Simulation summary

compound & case & functional & remark & ¹⁷O C_Q [MHz] \\
\hline
a-InGaZnO4 (cooling rate 270 K/ps) & O atom (bonded to 2 In and 1 Ga; 2.74 Å from the defect) at an O vacancy holding one H (charge -1; as H on metal; the missing O was bonded to 2 In and 2 Ga; nearest metals Ga at 2.1 Å, In at 2.4 Å, Ga at 2.4 Å, In at 2.8 Å and In at 3.2 Å) & HSE06 on r2SCAN geometries & such values missed their lab check; a learned potential made the glass; it may ionize in a larger cell; metals trap two of the electrons, and in HSE06 such forms are almost never as stable as charge +1; includes a lasting rearrangement of the glass & 5.06 \\